DFT results

## a-SiO2 (4.1 OH/nm²), Al atom (bonded to 3 C, and to O of the surface) of intact adsorbed AlEt3, 0.69 nm⁻² coverage
r2SCAN+rVV10 results
remark: one small patch, and a learned potential made the glass; the surface is metastable, as it has a lower form; at best metastable, as a reacted form is lower
Al-C bond length (min): 1.98 Å
maximum bond distance r_max(Al–C): 1.99 Å
adsorbate–substrate bond distance d(Al–O): 2.01 Å
vertical distance above the highest heavy atom of the adsorbate-free surface: 0.6 Å

## interstitial oxygen in a monoclinic ZrO2(010) stack between TiN(001) electrodes, enriched by 5.5 O per nm², distance to the outermost electrode plane 1.8 Å, interface 2, sheet density 9.2×10¹³ cm⁻²
LAK results
remark: one site in one model; the defect moves or rebonds away from this site; includes a wider rearrangement of the stack; only its sign was checked against measurements
electron barrier shift (positive for an increase in effective work function): 0.06 eV

## single Cu adatom on a single pseudomorphic layer of Re on Ru(0001)
RPBE results
remark: the same calculation in r2SCAN+rVV10 missed its lab check on metal adatoms; the added element's arrangement is assumed
atomic adsorption energy with respect to the isolated atom (negative means binding): -3.047 eV

## WCl(a) → W(a) + Cl(a) dissociation step on the W(110) facet
optB88-vdW//rev-vdW-DF2 results
remark: this method puts whole depositions too far uphill
reaction energy relative to isolated adsorbed species, without coadsorbate interactions: 0.03 eV

## Si(100)-(2×1), with one H on each dimer atom, then modified (H replaced by Cl: 6.8 per nm²), recoil ejection of SiCl from the surface, kick along the outward normal to the group SiCl as a whole, which has 3 Si-Si bonds to the surface and whose Si lies 1.94 Å below the highest atom, 1.18 nm² cell at 0 K
PBEsol on r2SCAN geometries results
remark: the same calculation in r2SCAN missed its lab check on differences between elements' cohesive energies
unrelaxed removal energy of neutral SiCl (all atoms fixed): 6.16 eV

## amorphous InGaZnO4 (cooled at 3 K/ps), O atom (bonded to 1 In, 1 Ga and 1 Zn; 3.92 Å from the defect) at an O vacancy (charge 0; the missing O was bonded to 2 Ga and 1 Zn; nearest metals Ga at 1.4 Å, Zn at 1.4 Å, Ga at 2.1 Å, Zn at 3.5 Å and Zn at 3.6 Å)
LAK on r2SCAN geometries results
remark: such values missed their lab check; a learned potential made the glass
¹⁷O quadrupolar coupling constant C_Q: 5.02 MHz

## amorphous HfF4, reaction Hf* + F* + H(Me2amd)(g) → Hf(Me2amd)* + HF(g) (Me2amd = N,N'-dimethylacetamidinate) at a top Hf atom (originally bonded to 6 F), 1.39 nm² cell
HSE06-D3(BJ)//r2SCAN+rVV10 results
remark: not checked against measurements; one site of one small amorphous model
ΔE_rxn for the ligand-uptake step: -0.62 eV

## amorphous indium gallium zinc oxide with an atomic ratio of In:Ga:Zn = 2:2:1, Ga atom (bonded to 4 O at 1.81 to 1.87 Å) (the higher in coupling of 2 such), defect-free, melt-quenched sample 3
HSE06 on r2SCAN geometries results
remark: such values missed their lab check; a learned potential made the glass
⁷¹Ga quadrupole coupling constant (C_Q): -14.3 MHz

## single Mo adatom on a single pseudomorphic layer of Ru on Cu(111)
r2SCAN+rVV10 results
remark: not checked against measurements; the adatom is partly embedded, or the surface buckles under it; the slab's magnetism may be an artefact; the added element's arrangement is assumed
activation energy for adatom hopping along the easiest direction: 0.817 eV

## amorphous HfO2 with 6.7 OH per nm², reaction [C5H9O2]* + Hf(NMe2)4 → NMe2* + [C5H9O2]Hf(NMe2)3* (Hf(NMe2)4 = tetrakis(dimethylamido)hafnium) at a full inhibitor layer of pivalic acid (bound by tBuCOOH + OH* → C5H9O2* + H2O; 3.3 per nm²), 1.19 nm² cell
ωB97M-V//r2SCAN+rVV10 results
remark: not checked against measurements; a chelated product may be lower; a product has no bond to the surface, and might desorb; one patch of a glass that a learned potential made
final-state energy with products adsorbed, relative to reactants at infinite separation: 0.25 eV

## amorphous indium gallium zinc oxide with an atomic ratio of In:Ga:Zn = 2:1:1, In atom (bonded to 4 O; to 5 O without the defect; 2.66 Å from the defect) at an O vacancy (charge 0; the missing O was bonded to 4 In; nearest metals In at 1.9 Å, In at 2.2 Å, In at 2.6 Å, In at 2.7 Å and Zn at 3.2 Å)
DFT-r2SCAN results
remark: not checked against measurements; a learned potential made the glass; with the core hole its sign may differ
initial-state ΔBE(In 1s) vs. the In mean in the defect-free film: 0.07 eV
defect-induced initial-state shift in the In 1s binding energy of the same atom: 0.18 eV

## step in which adsorbed AlH2 and adsorbed CoCl2 react to give adsorbed AlH2Cl and adsorbed CoCl on Al/Co-terminated CoAl(110)
r2SCAN+rVV10//rev-vdW-DF2 results
remark: the same calculation in rev-vdW-DF2 missed its lab check; the energy of spin polarization is rev-vdW-DF2's; may be too high, as its change with spin is borrowed; the saddle is only one stage's, and another may be higher; DFT didn't follow the whole path; the slab's lower magnetic state isn't used
E_TS − E_IS, with the reactants adsorbed separately as the initial state: 0.31 eV

## Al substituting for Si in a stack of amorphous SiO2 sandwiched between Mo(110) electrodes, with 1.8 nm⁻² of excess O, within the amorphous SiO2 layer, d = 6.6 Å from the electrode's outermost plane, interface 1, 4 O neighbours, 8.9×10¹³ cm^-2
DFT-HSE06 results
remark: one site in one model
charge state q(E_F = E_F,electrode): -1 e
Bader charge transfer from defect to electrode, in electrons gained by the electrode: -0.37
shortest bond length of the Al atom, to O: 1.74 Å
Bader partial charge of Al: 2.60 e

## gas-phase dissociative electron attachment e⁻ + SiCl3(Me-amd) → SiCl3⁻ + Me-amd, Me-amd: N,N'-dimethylacetamidinato
PBE0-D3(BJ)//ωB97X-D3(BJ) results
remark: not checked against measurements
0 K thermochemical threshold energy: 1.40 eV

## reaction MoO2F2(g) + H2O(g) → Mo(s) + 3/2 O2(g) + 2 HF(g)
RPBE//rev-vdW-DF2 results
remark: this method missed its lab check, putting depositions too far uphill
ΔE_elec of reaction: 7.80 eV
reaction free energy ΔG(T = 200 °C, p_i = 1 bar for each gas): 6.83 eV
reaction free energy ΔG(T = 300 °C, p_i = 1 bar for each gas): 6.64 eV
reaction free energy ΔG(T = 400 °C, p_i = 1 bar for each gas): 6.45 eV

## AlN:In (16.7 cat%), layered hexagonal structure with the layers fixed flat, +3% biaxial strain relative to the wurtzite phase's (0001) plane, one Al40In8N48 SQS cell
HSE06 on r2SCAN+rVV10 geometries results
remark: this method missed its lab check
calculated energy band gap (counting any defect levels): 3.5 eV

## O-terminated TiN(111) (1 ML of O on the sites of the next N layer, with H on one third of the O atoms), C atom (in C7H18NSi, which has no bond to the surface; bonded to 3 H and Si; C-Si 1.87 Å) of reacted trimethyl(pyrrolidino)silane (turned into C7H18NSi (with H from the slab, with no bond to the surface)), 1.08 nm⁻² coverage
PBEsol ΔSCF on r2SCAN+rVV10 geometries results
remark: not checked against measurements; an idealized termination; other products may be lower; a charge-transfer final state, so the main line may lie higher
core-level C 1s binding-energy shift (relative to C bonded to 3 H and Si in gaseous SiMe3(NC4H8), after adding the adsorbate-free surface's work function): 0.08 eV

## the Σ11 (332)[1-10] symmetric tilt grain boundary in bcc Nb
DFT-r2SCAN results
remark: not checked against measurements
work of separation, W_sep: 3.89 J/m²

## gaseous Mo(C5H4tBu)2(Se2), from the crystal with space group P21/c, 4 formula units per primitive cell
rev-vdW-DF2 results
permanent dipole moment: 5.57 D
average molybdenum–selenium bond length: 2.615 Å
average molybdenum–carbon bond length: 2.326 Å

## CH3CH2I adsorbed on Ir(111)
rev-vdW-DF2 results
vibrational zero-point energy change accompanying adsorption: -0.01 eV
net Bader charge of the adsorbate: 0.34 e
work function change upon adsorption at one adsorbate per 1.03 nm²: -1.30 eV
highest harmonic vibrational frequency of the adsorbate: 3037 cm^-1

## amorphous indium gallium zinc oxide with an atomic ratio of In:Ga:Zn = 2:3:1, O atom (bonded to 3 Ga; 3.54 Å from the defect) at an O vacancy (charge +2; the missing O was bonded to 1 In, 1 Ga and 1 Zn; nearest metals In at 2.8 Å, Zn at 2.9 Å, Ga at 3.1 Å, In at 3.3 Å and Ga at 3.5 Å)
DFT-r2SCAN results
remark: not checked against measurements; a learned potential made the glass; includes a lasting rearrangement of the glass; without the cell's charged background, about 0.2 eV higher per unit of positive charge; with the core hole its sign may differ
initial-state ΔBE(O 1s) vs. the O mean in the defect-free film: 0.45 eV
defect-induced initial-state shift in the O 1s binding energy of the same atom: 0.49 eV

## H/Si(001)-(2×1), H-covered everywhere but the reaction site, reaction GeH3* + H* → GeH2* + H2(g) (elimination from an adsorbed fragment; the group's H leaves with the other site's H) at the two atoms of one dimer (Ge-GeH3 and Ge-H), 2.36 nm² supercell
RPBE//r2SCAN+rVV10 results
remark: not checked against measurements; the path's product lies well above the lowest
reaction energy including product desorption: 1.84 eV
ΔE_rxn (adsorbed products, before desorption): 1.83 eV
product desorption energy: 0.01 eV

## interstitial hydrogen in amorphous indium gallium zinc oxide (In:Ga:Zn = 2:1:3), average of all samples
HSE06 (relaxed in HSE06) + transition-state theory with r2SCAN prefactors results
remark: a learned potential made the glass; the activation energy is too high, to judge by measurements
log₁₀ D_eff (cm² s⁻¹) at 100 °C, accounting for trapping in charge state -1, with the Fermi level at the conduction-band minimum: -18.8
log₁₀ D_eff (cm² s⁻¹) at 200 °C, accounting for trapping in charge state -1, with the Fermi level at the conduction-band minimum: -15.1
log₁₀ D_eff (cm² s⁻¹) at 300 °C, accounting for trapping in charge state -1, with the Fermi level at the conduction-band minimum: -12.7
log₁₀ D_eff (cm² s⁻¹) at 400 °C, accounting for trapping in charge state -1, with the Fermi level at the conduction-band minimum: -11.0

## ZrO2 in the polar orthorhombic Pca2₁ phase with La on 6.25% of the cation sublattice, layered by filling adjacent cation planes ⊥ b in turn, and charge-compensating vacancies on 1.56% of O sites, crossing pathway (O through the cation planes, via Pbcm), uniform ferroelectric switching in a Zr30La2O63 supercell at zero stress
DFT-r2SCAN results
remark: the same calculation in r2SCAN+rVV10 missed its lab check; real films switch at far lower fields
forward-switching intrinsic E_c, from the steepest gradient of the energy–polarization path: 15.9 MV/cm
E_c,int from the path's maximum slope, backward direction: 15.9 MV/cm